When an ordered monolayer of the alkyne C14H26 (R-C≡CH → RCC* + ½ H2, R = dodecyl) on adsorbate-free Co(0001) surface (4.76 molecules per square nanometre, with 1 in the computational cell) is calculated with optB88-vdW on rev-vdW-DF2 geometries (remark: not checked against measurements; uncertain by about 0.2 μB), the adsorbate-induced shift in the spin moment of the FM slab is -1.4 μB per molecule.